Calculated properties

optB88-vdW//rev-vdW-DF2 predicts that the reaction Mo((CH3)3CN)2(N(CH3)2)(NH)* → Mo((CH3)3CN)2(HN(CH3)2)N* on Mo/N-terminated β-Mo2N(001) (remark: this method puts whole depositions too far uphill; the program warned about an electronic state) has a ΔrE for separately adsorbed species of 1.34 eV.
optB88-vdW//rev-vdW-DF2 gives the reaction CH2CHC* → CHCHC* + H* on Mo(321) (remark: not checked against measurements) a ΔrE for separately adsorbed species of -0.42 eV.
RPBE//rev-vdW-DF2 gives the reaction RuF5* + Zn* → RuF4* + ZnF* on Ru(0001) (remark: this method puts whole depositions too far uphill) a ΔrE for separately adsorbed species of -0.70 eV.
HSE06-D3(BJ)//r²SCAN+rVV10 predicts that the reaction In(CH3)3(g) + NH2* → NH(In(CH3)2)* + CH4(g) (exchange with a surface group; the two bonds swap partners) at a surface Al atom on otherwise bare AlN(10-10) (neighbouring N capped by H, 1.23 nm² simulation cell) (remark: not checked against measurements; other bonds change too; the reference surface relaxed to a lower form; the surface rearranged as it relaxed) has a reaction energy from separated reactants to separated products of -1.75 eV, an energy of reaction from isolated reactants to adsorbed products, before any product desorbs of -2.07 eV and a product desorption energy of 0.33 eV.
r²SCAN+rVV10 gives the reaction PH2* → PH* + H* (decomposition of an adsorbed fragment; the group's H moves to a surface Si atom that is two bonds from its site, and its P atom bonds to a surface Si atom that is two bonds from its site) at the two atoms of one dimer (Si-PH2 and Si-H) on otherwise bare Si(001)-(2×1) (slab model with a 2.36 nm² lateral cell) (remark: not checked against measurements; a bare dimer is flat rather than buckled in some state) a ΔEr (product at best site found) of -0.64 eV.
rev-vdW-DF2 predicts that the reaction Rh(Cp)* + H* → Rh* + CpH* on Al/Rh-terminated RhAl(110) (remark: this method puts whole depositions too far uphill) has a ΔrE for separately adsorbed species of 0.78 eV.
r²SCAN+rVV10//rev-vdW-DF2 gives the reaction CH3CH2I* → C2H5* + I* on Rh(111) (remark: not checked against measurements; the slab's lower magnetic state isn't used) a ΔrE for separately adsorbed species of -1.40 eV.
RPBE//rev-vdW-DF2 gives the reaction CH2N* → HCN* + H* on N-terminated ε-TaN(10-11) (remark: not checked against measurements) a ΔrE for separately adsorbed species of -0.68 eV.
HSE06-D3(BJ)//r²SCAN+rVV10 gives the reaction O-H* + O-Zr(C5H5)(NMe2)2* → (O)2Zr(C5H5)(NMe2)* + HNMe2 (later ligand exchange; following O-H* + ZrCp(NMe2)3 → O-Zr(C5H5)(NMe2)2* + HNMe2; the grafted Zr is bonded to one O and two OH of the surface) on hydroxylated α-Al2O3(0001), with 15.3 bridging OH per nm² (1.37 nm² cell) (remark: not checked against measurements) a reaction energy ΔEr to the isolated products of 0.19 eV, a reaction energy to the separated products at the best site found of -0.04 eV, a ΔEr to the adsorbed product state, prior to desorption of -0.30 eV and a product desorption energy of 0.49 eV.
RPBE//r²SCAN+rVV10 gives the etch step *WBr + *Br → WBr2(g) (the W is an adatom, and takes Br from the terrace) on W(110) with 0.9 Br per nm² on its terrace (1.13 nm² cell) (remark: not checked against measurements; the initial surface has a lower form; the open-shell product is less sure) an overall reaction energy to the desorbed products of 5.37 eV.
optB88-vdW//rev-vdW-DF2 gives CH3NCH2(a) → CH2NCH2(a) + H(a) on TiN(100)-N/Ti (remark: not checked against measurements) a ΔrE for separately adsorbed species of 0.74 eV.
rev-vdW-DF2 gives SiF2CH3_ads → SiFCH3_ads + F_ads on silicon-terminated tetragonal MoSi2(112) (remark: not checked against measurements) a ΔrE for separately adsorbed species of -0.11 eV.
optB88-vdW//rev-vdW-DF2 predicts that CH3O(a) → HCHO(a) + H(a) on IrAl(110)-Al/Ir (remark: not checked against measurements) has a ΔrE for separately adsorbed species of 0.15 eV.
rev-vdW-DF2 on r²SCAN+rVV10 geometries predicts that the reaction Si-N + HF → Si-F + H-N of one molecule with one Si-N bond in non-crystalline Si2N2O (for one 1.75 Å Si–N bond chosen for its low-energy transition state, attacked Si coordinated by 4 N, leaving N by 3 Si, Si–N–Si angles 115° and 154° to that bond) (remark: the same calculation in r2SCAN+rVV10 missed its lab check on reaction energies; a learned potential made the glass; the attacked bond doesn't fully break) has an energy of the product minus that of the free molecule plus the empty glass of -0.09 eV.
r²SCAN+rVV10//rev-vdW-DF2 predicts that C2H5 ligand loss (Al(Me-amd)(C2H5)* → Al(Me-amd)* + C2H5*) on Al3Sc(111) with mixed Al/Sc termination (Me-amd: N,N'-dimethylacetamidinate) (remark: this method puts whole depositions too far uphill) has a ΔrE for separately adsorbed species of 0.17 eV.
rev-vdW-DF2 predicts that the step HCl* + O* → OH* + Cl* on the (111) facet of Cu (remark: not checked against measurements) has a ΔrE for separately adsorbed species of -1.69 eV.
RPBE//rev-vdW-DF2 predicts that the reaction CH3NH2* → CH2NH2* + H* on Hf/N-terminated HfN(100) (remark: not checked against measurements; the program warned about an electronic state) has a ΔrE for separately adsorbed species of -0.11 eV.
RPBE//rev-vdW-DF2 predicts that the surface reaction SiI2N(C(CH3)(NCH3))(CH3)(ads) → SiIN(C(CH3)(NCH3))(CH3)(ads) + I(ads) on δ-Ni2Si(100) (Ni termination, b < a < c setting) (remark: not checked against measurements; an adsorbate has partly split) has a ΔrE for separately adsorbed species of -0.98 eV.
r²SCAN+rVV10//rev-vdW-DF2 predicts that the reaction Ir(C2H4)2(acac)* + O* → Ir(CH3C(O)CC(CH3)O)(C2H4)2* + OH* on Ir(211) (acac: acetylacetonate) (remark: this method puts whole depositions too far uphill) has a ΔrE for separately adsorbed species of -1.44 eV.
ωB97M-V//r²SCAN+rVV10 predicts that the reaction O-H* + Ru(EtCp)2 → O-Ru(EtCp)* + EtCpH (Ru(EtCp)2 = bis(ethylcyclopentadienyl)ruthenium) at a full inhibitor layer of pivalic acid (bound by tBuCOOH + OH* → C5H9O2* + H2O; 2.8 per nm²), less one molecule per cell, on amorphous SiO2 with 4.1 OH/nm² (1.45 nm² of surface per supercell) (remark: not checked against measurements; one patch of a glass that a learned potential made; the separated products may be too high; the slab has a lower form) has a reaction energy from the separated reactants to the separated products of 1.77 eV.
rev-vdW-DF2 gives CH2CCH(ads) → CH2C(ads) + CH(ads) on Co(0001) (remark: not checked against measurements) a ΔrE for separately adsorbed species of 0.31 eV.
rev-vdW-DF2 predicts that the reaction Ti(N(CH3)2)2Cl2* + AlH2* → Ti(N(CH3)2)2Cl* + AlH2Cl* on Al-terminated Al3Ti(110) (remark: this method puts whole depositions too far uphill) has a ΔrE for separately adsorbed species of -0.14 eV.
r²SCAN+rVV10//rev-vdW-DF2 gives cyclo[C(CH2CH3)(SiH)CHCHCHCH]* ⟶ cyclo[C(CH2CH3)(Si)CHCHCHCH]* + H* on CoSi2(111) with Si termination (remark: not checked against measurements) a ΔrE for separately adsorbed species of -0.43 eV.
HSE06-D3(BJ)//r²SCAN+rVV10 predicts that the reaction O-H* + HfI4 → O-HfI3* + HI (first ligand exchange) on hydroxylated m-HfO2(-111) (2.3 terminal OH nm⁻², 2.3 bridging OH nm⁻²) (slab model with a 1.31 nm² lateral cell) (remark: not checked against measurements) has a reaction energy from separated reactants to separated products of -1.94 eV, a reaction energy for the lowest-energy site found, between separated reactants and separated products of -2.58 eV, an energy of reaction from isolated reactants to adsorbed products, before any product desorbs of -2.79 eV and a product desorption energy of 0.86 eV.